Calculated properties

Q: What does r2SCAN+rVV10 give for As4Se2S3 (space group C2/c)?
A: The mean Bader basin volume (As) is 21.1 Å³, the mean Bader basin volume (Se) is 30.2 Å³ and the mean Bader basin volume (S) is 28.5 Å³.

Task: estimate the DFT-r2SCAN result for La₂Pt₄Sn₃Ge (space group P-4m2, No. 115).
Answer: unscreened plasma energy of free electrons 4.37 eV, least unscreened plasma energy over polarisations 2.45 eV, lowest plasmon 12.57 eV, plasmonic quality −ε1/ε2 at 633 nm 0.23, sunlight absorbed by an opaque piece 43 % and daylight through a 10 nm film 35 %

Task: estimate the DFT-r2SCAN result for Pt₅Ag₂ZnB₂ (space group P4/mbm, No. 127).
Answer: states at the Fermi level 0.27 per eV per atom

Q: What does DFT-r2SCAN give for Ba₂AuZnGe₂ (space group P-6m2, No. 187)?
A: The mean Bader charge (Ba) is 1.30 e, the mean Bader charge (Au) is -0.93 e, the mean Bader charge (Zn) is -0.10 e and the mean Bader charge (Ge) is -0.79 e.